bare (-111) surface of monoclinic HfO2, surface Hf atom (bonded to 6 O, and to N of the adsorbate; 0.9 Å below the adsorbate-free surface's top heavy atom; one of 3 alike) beside the adsorbed product of the step Ta(NMe2)5 → Ta(NMe2)4* + NMe2*, coverage 0.76 × 10¹⁴ cm⁻²
functional: HSE06 ΔSCF on r2SCAN+rVV10 geometries
remark: its lab check passed, but had no case like this; the product may have lower forms; less sure for a transition metal in a compound
core-level Hf 4f7/2 binding-energy shift (relative to the substrate's own line): 0.00 eV